Calculated properties

Formula  Space group  Case  Theory  Remark  Surface energy [J/m2]
La2Si2O7(110) surface  C2/m  t_film = 17.0 Å  HSE06  -  0.83
Ti3Ru2  P4/mmm  (101) surface, 6.0 Å film  HSE06  doubtful: it includes the strain energy of another functional's geometry  2.85
NiSn3(0001) surface  P63/m  t_film = 7.9 Å  PET-OMat-S (machine-learned potential)  -  0.45
NiBiO4  I41md  (110) surface, 7.1 Å film  PBEsol  doubtful  0.67
Ti8Ta6Al  R-3  (0001) surface, 11.2 Å film  HSE06  doubtful: it includes the strain energy of another functional's geometry  2.14
BaZnIn(010) surface  C2/m  t_film = 7.5 Å  PBEsol  -  0.65
Sr3Al2SnGe(100) surface  Imm2  t_film = 6.5 Å  r2SCAN  -  0.90
Zr2TiO6(001) surface  P42/mnm  t_film = 14.1 Å  rigid-ion Morse (force field)  -  3.16
VIrCoAl  F-43m  (110) surface, 8.3 Å film  PBEsol  -  2.30
Zr4N5  I4/m  (100) surface, 14.4 Å film  LDA  doubtful: it includes the strain energy of another functional's geometry  1.67
BaInGe  P3m1  (11-20) surface, 9.1 Å film  PET-OMat-S (machine-learned potential)  -  0.48
Hf4AlP  I422  (100) surface, 16.3 Å film  MS1  doubtful: it includes the strain energy of another functional's geometry  2.36
Sc4Pd2NiZn(11-20) surface  R-3m  t_film = 11.5 Å  optPBE-vdW  doubtful: it includes the strain energy of another functional's geometry  1.29
ScInN2(11-20) surface  P3m1  t_film = 3.6 Å  PBEsol  -  1.42
Fe7Si(100) surface  I4/mmm  t_film = 9.8 Å  PBEsol  -  2.73
ScTaO4  Pmn21  (010) surface, 12.6 Å film  SevenNet-0+D3(BJ) (machine-learned potential)  -  0.97
Au2Cu3InSn6  R-3  (11-20) surface, 11.2 Å film  PBEsol  -  0.67
HfCuGeSi(101) surface  P4/nmm  t_film = 10.3 Å  HSE06  doubtful: it includes the strain energy of another functional's geometry  1.87
SrPt3Si2(10-10) surface  P63/mmc  t_film = 7.2 Å  SevenNet-0 (machine-learned potential)  -  1.27
Ta4Nb5Rh(110) surface  P4/mmm  t_film = 9.2 Å  HSE06  doubtful: it includes the strain energy of another functional's geometry  2.42
InAl2N3(100) surface  Imm2  t_film = 9.6 Å  optB86b-vdW  doubtful: it includes the strain energy of another functional's geometry  2.13
Zn6S5Se(10-10) surface  P31m  t_film = 5.7 Å  PBEsol  -  0.50
ZrNiGe(010) surface  Pnma  t_film = 7.7 Å  PET-OMat-S (machine-learned potential)  -  1.91
Au7Cu2(10-10) surface  P-62m  t_film = 6.7 Å  PET-OMAD-S (machine-learned potential)  -  1.28
YRh2As2(100) surface  P4/nmm  t_film = 8.3 Å  PET-MAD-S 1.6 (machine-learned potential)  -  0.94
Ge2Si2C(010) surface  Cm  t_film = 7.2 Å  r²SCAN+rVV10  -  1.51
CaNb2O6(010) surface  C2/m  t_film = 5.7 Å  HSE12s  doubtful: it includes the strain energy of another functional's geometry  1.01
La5Ga2(100) surface  C2/c  t_film = 8.0 Å  HSE06  doubtful: it includes the strain energy of another functional's geometry  0.80
BaPdNiZn  R3m  (11-20) surface, 8.6 Å film  HSE06  doubtful: it includes the strain energy of another functional's geometry  0.81
Ba2Sc2Sb2P  I4/mmm  (100) surface, 12.3 Å film  HSEsol  doubtful: it includes the strain energy of another functional's geometry  0.70
Cd2HgS3(100) surface  Cmc21  t_film = 18.6 Å  N12  doubtful: it includes the strain energy of another functional's geometry  0.29
Pd5Au4Bi(110) surface  P4/mmm  t_film = 7.1 Å  HSE06  doubtful: it includes the strain energy of another functional's geometry  0.92